Calculations on O on C's site next to Ti on Si's site in 4H-SiC (P63mc) (4H polytype, charge +1, spin 1/2, on the hexagonal site of C and the quasi-cubic site of Si, about Cs symmetry, nucleus: Si with 4 C at 1.85 to 1.91 Å, 3.23 Å from the atom with the most spin, mean of 2 alike) with r²SCAN on HSE06 geometries (remark: the isotropic part lacks core polarization) yield an isotropic hyperfine interaction with the ²⁹Si nucleus of -14.8 MHz and a ²⁹Si anisotropic HFCC A_aniso (A∥ = A_iso + 2A_aniso) of -0.80 MHz.